Crystal & Space group & Case & Functional & Remark & Surface energy [J/m2] \\
\hline
IrZn8(100) & I4/mmm, No. 139 & 12.2 Å thin film & HISS & doubtful: it includes the strain energy of another functional's geometry & 1.00 \\
Cd3SSe2(010) & Cc, No. 9 & 6.4 Å thin film & HISS & doubtful: it includes the strain energy of another functional's geometry & 0.43 \\